First-principles data

[r2SCAN+rVV10] HBr on an unpassivated Ge(100) wafer surface, p(2×2) with buckled dimers, coverage 0.78 per nm², reacted: split into Br (on Ge) and H (on Ge), 1 Br-H bond opened: shortest adsorbate–surface Br–Ge distance = 2.35 Å, shortest adsorbate–surface H–Ge distance = 1.53 Å